| Formula | Space group | Functional | Result |
|---|---|---|---|
| Ni4Hf3Ge2Si2 | Immm | DFT (r2SCAN) | shear modulus 112 GPa; E 278 GPa; Poisson's ratio ν 0.24; mass density 10.3 g/cc; hydrostatic bulk modulus 180 GPa; universal anisotropy index A^U 0.09 |
| Al3Cr | I4/mmm | DFT (r2SCAN) | 400–700 nm absorption cross section per volume of a sphere in water in the small-particle limit 9.8 μm²/μm³; 700–1350 nm absorption cross section per volume of a sphere in water in the small-particle limit 4.2 μm²/μm³ |
| Ag2LaCa | Fm-3m | DFT (r2SCAN) | real part ε1 of the complex permittivity for 633 nm light -0.11; absorptive part ε2 of the complex permittivity for 633 nm light 7.2 |
| Re2Hg5O10 | P2_1/c | r2SCAN+SOC | spin-splitting energy ΔE (VB) 0.00 meV; spin-splitting coefficient αVB 0.00 eV Å; conduction-band spin splitting Δc 0.00 meV; spin-splitting parameter α of the conduction band 0.00 eV Å |
| GaPtLa | P6_3/mmc | DFT (r2SCAN) | D(EF) 0.70 per eV per atom |
| Mg3Pt12Bi | P4/mmm | DFT (r2SCAN) | resistivity–mean free path product along the worst axis 21.4 ×10⁻¹⁶ Ω m² |
| Ga4InMg | Immm | DFT (r2SCAN) | number of electrons in occupied 5s states per In atom 1.3; centre of gravity of the occupied In 5s states with respect to the Fermi energy -4.23 eV; number of electrons in occupied 5p states per In atom 1.4; centre of gravity of the occupied In 5p states with respect to the Fermi energy -4.44 eV; number of electrons in occupied 4s states per Ga atom 1.2; centre of gravity of the occupied Ga 4s states with respect to the Fermi energy -6.24 eV |
| Zn6CuMn | P4/mmm | DFT (r2SCAN) | Mn local moment 3.58 Bohr magnetons |
| AsPoBr | P3m1 | r2SCAN+rVV10 | average net Bader charge per As atom 0.23 e; average net Bader charge per Po atom 0.29 e; average net Bader charge per Br atom -0.52 e |
| Al2In2Mg7 | C2/m | DFT (r2SCAN) | interband imaginary permittivity ε″ at 3 eV 4.9; interband imaginary permittivity ε″ at 5 eV 1.0 |
| MgCs2HF3 | Immm | DFT (r2SCAN) | convex hull distance ΔE_hull 23 meV per atom; cohesive energy per atom 3.72 eV per atom; mass density 4.44 g/cc |
| RhRu2V | P4/mmm | DFT (r2SCAN) | C11 422 GPa; C12 233 GPa; C13 232 GPa; C33 414 GPa; C44 221 GPa; C66 199 GPa |